When a surface Si atom (bonded to Cl and 2 Si, and to O of the adsorbate; 1.9 Å below the adsorbate-free surface's top heavy atom) beside reacted MeCHO (inserted into a surface Si-Si bond) on Si(100)-(2×1):Cl with Cl–Si–Si–Cl dimers (surface coverage 0.85 nm⁻²) is calculated with r2SCAN+rVV10 (remark: other products may be lower), the bond length Si-Cl is 2.05 Å, the shortest bond length Si-Si is 2.33 Å, the longest bond length Si-Si is 2.36 Å and the bond length Si-O (to the adsorbate) is 1.64 Å.